Simulation summary

rhombohedral As8Ga5In3 [R3m], R3m order with 38% unlike pairs; PET-OMAD-S (machine-learned potential); enthalpy of formation: -0.2 eV atom⁻¹
hexagonal Rh2YZn3 [P6/mmm]; r²SCAN+rVV10; enthalpy of formation: -0.6 eV atom⁻¹
rhombohedral CaCu4In2Sn [R-3m]; HSE06 hybrid DFT; enthalpy of formation: -0.1 eV atom⁻¹
orthorhombic BaFeLaMg2 [Imma], Imma order; SCAN+rVV10 (remark: doubtful: it includes the strain energy of another functional's geometry); enthalpy of formation: 0.2 eV atom⁻¹
SnPtS4 [P3m1]; PET-OMAD-S+D3(BJ) (machine-learned potential) (remark: doubtful: it relaxed to a cell whose proportions differ from the given one's by over 8%); enthalpy of formation: -0.6 eV atom⁻¹
RuCo4Ni3 [Pmmm]; MS0 (remark: doubtful: it includes the strain energy of another functional's geometry); enthalpy of formation: 0.0 eV atom⁻¹
monoclinic I4LiMn [P2/m]; r²SCAN+rVV10; enthalpy of formation: -1.1 eV atom⁻¹
Au8SF6 [R-3]; r2SCAN meta-GGA; enthalpy of formation: -0.5 eV atom⁻¹